DFT results

Formula	Case	Theory	Remark	Result
N-on-C substitutional center near the interface of SiO₂ with the polar basal planes of 4H-SiC	in 4H-SiC, 1.5 Å from Si-face SiO₂/4H-SiC(0001) interface 1, site coordinated by 4 Si	HSE	one site in one model; this method missed its lab check	isotropic 29Si hyperfine splitting constant of the atom bearing the most spin density, in the 0 charge state -1064.1 MHz
interstitial H atom near the interface of a SiO₂ layer on Si(111)	depth 9.0 Å in Si (interface 2), bonded to 2 Si in charge state +1 and to 1 Si in charge state -1	HSE	one site in one model; this method missed its lab check	isotropic 29Si hyperfine splitting constant of the atom bearing the most spin density, in the 0 charge state -112.5 MHz
Si vacancy near the Si₄O₅N₂/Si(001) interface	d = 2.1 Å into Si from interface 1, 4 bonded Si neighbours	HSE	one site in one model; this method missed its lab check	isotropic 29Si hyperfine splitting constant of the atom bearing the most spin density, in the +1 charge state -380.8 MHz
O vacancy with added 2 H near the interface of SiO2 on Si0.75Ge0.25(110) strained to Si	in the amorphous SiO₂, 0.3 Å away from interface 1	HSE	one site in one model; the passivant doesn't stay bonded at the defect; this method missed its lab check	isotropic 29Si hyperfine splitting constant of the atom bearing the most spin density, in the +1 charge state -456.0 MHz
oxygen vacancy (V_O) close to the interface between amorphous La₂O₃ and amorphous SiO₂	d = 1.6 Å from interface 1 into a-SiO₂, local coordination 2 × Si	HSE	one site in one model; this method missed its lab check	isotropic 29Si hyperfine splitting constant of the atom bearing the most spin density, in the +1 charge state -952.6 MHz
O vacancy near the interface of HfO2/SiO2 on Si(001) (model 2)	1.0 Å inside a-SiO₂, from interface 3, the second interface of SiO₂ with HfO₂, at a 2-fold Si-coordinated site	HSE	one site in one model; this method missed its lab check	isotropic 29Si hyperfine splitting constant of the atom bearing the most spin density, in the +1 charge state -1077.0 MHz
N vacancy with added O near the interface of SiO2 on Si3N4 (model 2)	in the amorphous Si₃N₄, 0.0 Å away from interface 1	HSE	one site in one model; this method missed its lab check	isotropic 29Si hyperfine splitting constant of the atom bearing the most spin density, in the 0 charge state -1060.8 MHz
missing O atom near the interface of an Al₂SiO₅ film on GaN(0001)	at 3.3 Å from interface 2 into amorphous Al₂SiO₅ (GaN (000-1), N face, against Al₂SiO₅), site bonded to 1 Al plus 1 Si	HSE	one site in one model; this method missed its lab check	isotropic 29Si hyperfine splitting constant of the atom bearing the most spin density, in the +1 charge state -625.1 MHz
nitrogen vacancy near the Si₃N₄/Si(111) interface	d = 3.2 Å from interface 1 into a-Si₃N₄, local coordination 3 × Si	HSE	one site in one model; this method missed its lab check	isotropic 29Si hyperfine splitting constant of the atom bearing the most spin density, in the 0 charge state -747.6 MHz
Si vacancy near the SiO₂/relaxed Si₀.₅Ge₀.₅(001) interface	0.8 Å into the Si0.5Ge0.5 from interface 2, at a site bonded to 1 Ge + 2 O + 1 Si	HSE	one site in one model; the defect moves or rebonds away from this site; this method missed its lab check	isotropic 29Si hyperfine splitting constant of the atom bearing the most spin density, in the -1 charge state -434.6 MHz
Si vacancy containing 2 H atoms close to the interface between HfO₂ and the underlying Si(001)	3.1 Å below the upper HfO₂/Si(001) interface (interface 1), in the Si	HSE	one site in one model; the passivant doesn't stay bonded at the defect; its depth differs with its charge; this method missed its lab check	isotropic 29Si hyperfine splitting constant of the atom bearing the most spin density, in the +3 charge state -641.5 MHz